HSE run on monoclinic Rb₂Ag₂NpTe₄ in C2/m finished: theoretical Eg^dir = 0.87 eV
r2SCAN shifted to the HSE06 gap run on cubic CaTeF₆ in Fm3̄m finished: direct absorption edge (α = 10 μm⁻¹) = 5.85 eV, direct optical absorption coefficient α at λ = 589 nm = 0.00 per μm, η_max of an ideal 0.5 μm thick solar cell (direct transitions only) = 0.0 %
r²SCAN run on tetragonal La₂AcO₄Br in P4/mmm finished: theoretical minimum vertical band gap in the presence of SOC = 3.32 eV
r²SCAN run on monoclinic Ir₂Ga in P2/m finished: stiffness coefficient c11 = 446 GPa, stiffness coefficient c12 = 175 GPa, stiffness coefficient c13 = 204 GPa, stiffness coefficient c22 = 508 GPa, stiffness coefficient c23 = 176 GPa, stiffness coefficient c33 = 500 GPa
r²SCAN run on Ba3Ag4In2 in C2/m finished: mean atoms-in-molecules (AIM) basin volume for Ba = 29.8 Å³, mean atoms-in-molecules (AIM) basin volume for Ag = 31.4 Å³, mean atoms-in-molecules (AIM) basin volume for In = 31.0 Å³
r²SCAN run on marcasite ruthenium diphosphide finished: average electron effective mass = 0.72 m0
r2SCAN+rVV10 shifted to the HSE06 gap run on rhombohedral LiGdPo₂ in R3̄m finished: theoretical absorption threshold measured from the band-gap energy = 0.50 eV, direct absorption edge (α = 10 μm⁻¹) = 2.38 eV, direct optical absorption coefficient α at λ = 589 nm = 5.8 per μm, η_max of an ideal 0.5 μm thick solar cell (direct transitions only) = 19.5 %
r²SCAN run on tetragonal Sr₄Ag₂N in I4/mmm finished: λ_dip (reflectance) = 510 nm, dip reflectance = 26 %
r2SCAN+rVV10 run on monoclinic Tl₂AmP₂S₇ in C2/m finished: distance to the convex hull = 0.0 meV per atom, cohesive energy = 3.79 eV per atom, ρ = 5.25 g/cm³, ΔEf with SOC = -0.771 eV per atom
r²SCAN run on rhombohedral Li₄In₃RhO₈ in R3̄m finished: E_form = -1.79 eV per atom
r2SCAN+rVV10 run on tetragonal BeCdSn₂As₄ in I4̄ finished: VB1–VB2 splitting = 0.00 eV
r²SCAN run on rhombohedral ScHf₄C₃N₂ in R3̄m finished: B0 = 244 GPa
r²SCAN run on tetragonal AgAu₇Ga₂Sn₂ in I4/mmm finished: E_form = -0.07 eV per atom
HSE run on C8H12O2 in P21 finished: theoretical energy band gap = 4.66 eV
r²SCAN run on tetragonal Np₂Pt₂In in P4/mbm (remark: metallic, and in good metals electrons carry most of the heat) finished: bulk-to-shear modulus ratio = 2.80, longitudinal speed of sound = 3.27 km s⁻¹, shear sound velocity = 1.61 km s⁻¹, average sound velocity = 1.81 km s⁻¹, θD = 189 K, minimum lattice thermal conductivity = 0.45 W/mK
r2SCAN shifted to the HSE06 gap run on trigonal KNaPtF₆ in P312 finished: refractive index at 589 nm (E ⊥ c) = 1.50, real part of the refractive index for E ∥ c at 589 nm = 1.48